Compound & Case & Functional & Remark & Result \\
\hline
reaction Ru(EtCp)(dmpd)* + O* → Ru(CH3C(CH2)CHC(CH2)CH2)(EtCp)* + OH* on Ru(10-15) & dmpd: 2,4-dimethylpentadienyl & optB88-vdW//rev-vdW-DF2 & the same calculation in rev-vdW-DF2 missed its lab check; the barrier may be too low, as DFT didn't follow the whole path; the barrier may be far too high, as the path may not begin at the reactant's lowest pose & barrier height from the separately adsorbed reactants 2.34 eV \\
Si₀.₇₅Ge₀.₂₅(001) 2×1 surface with spectator H adatoms away from the reaction site, its in-plane lattice fixed to that of Si (−1.0% strain) & reaction B2H6(g) → BH3* + BH3(g) (dissociative adsorption) at the two atoms of one dimer (bare Ge and bare Ge), 2.36 nm² cell & r2SCAN+rVV10 & not checked against measurements; one random arrangement of the alloy & energy of adsorption before reaction, with negative values for bound states -0.30 eV; energy of reaction between isolated reactants and isolated products 0.52 eV \\
amorphous Al₂O₃ surface at a coverage of 7.2 F atoms per nm² & C atom (bonded to 3 H and Al; one of 2 alike) of intact adsorbed AlMe2Cl, coverage 0.90 per nm² & HSE06 ΔSCF on r2SCAN+rVV10 geometries & its lab check passed, but had no case like this; one small patch, and a learned potential made the glass; the surface is metastable, as it has a lower form; a bond of the surface opens & C 1s BE (vs. E_vac of the adsorbate-free surface, one-point calibration to experiment) 289.35 eV \\
gaseous PO2 & name: phosphorus dioxide & ωB97M-V//ωB97X-D3(BJ) & - & O 2p contribution to the orbital occupied by the extra electron at the optimized anion geometry 52 %; P 3s contribution to the orbital occupied by the extra electron at the optimized anion geometry 25 %; P 3p contribution to the orbital occupied by the extra electron at the optimized anion geometry 14 %; weight of the relaxed anion's excess-electron orbital outside the span of the occupied free-atom shells 9 %; r_rms (added-electron orbital, anion at its optimized geometry) 1.6 Å \\
reaction Rh(acac)3(g) + 9 (CH3)2NNH2(g) → Rh(s) + 9 CH3NCH2(g) + 9 HCN(g) + 6 CO(g) + 39/2 H2(g) & acac: acetylacetonate & r2SCAN+rVV10//rev-vdW-DF2 & this method missed its lab check, putting depositions too far uphill & reaction energy without zero-point or thermal corrections 29.71 eV; Gibbs free energy of reaction at 200 °C and 1 bar partial pressure of each gas 0.67 eV; Gibbs free energy of reaction at 300 °C and 1 bar partial pressure of each gas -4.17 eV; Gibbs free energy of reaction at 400 °C and 1 bar partial pressure of each gas -9.06 eV \\
wurtzite AlN alloyed with Dy at 4.17% of the cation sites & stress-free, one quasi-random Al46Dy2N48 cell, single domain & r2SCAN+rVV10 & not checked against measurements & stiffness matrix element C11 382 GPa; stiffness matrix element C12 139 GPa; stiffness matrix element C13 112 GPa; stiffness matrix element C33 358 GPa; stiffness matrix element C44 114 GPa \\
bare Si(100), with buckled dimers (p(2×2)) & C atom (bonded to 3 H and Si; one of 3 alike) of intact adsorbed SiHMe3, coverage 0.85 per nm² & HSE06 ΔSCF on r2SCAN+rVV10 geometries & not checked against measurements & core-level C 1s binding-energy shift (relative to C bonded to 3 H and Si in gaseous SiHMe3) -0.37 eV \\
clean (001) surface of monoclinic WO₃ & ordered monolayer of the sulfonic acid C18H38O3S (R-SO3H → RSO3* + H*, R = octadecyl, H* on a surface anion), 3.69 molecules per nm², 2 per cell & r2SCAN+rVV10 on rev-vdW-DF2 geometries & this kind of calculation missed its lab check; such changes were mostly too negative & coating-induced work function change Δφ from the vacuum level shift under flat-band conditions 0.07 eV \\